{"compound": "Mo2W2ReS9Te", "space_group": "Cm", "method": "HSEsol", "remark": "doubtful: it includes the strain energy of another functional's geometry", "energy of mixing from Mo4ReS9Te and W4ReS9Te in the Cm structure [meV/atom]": 0.375}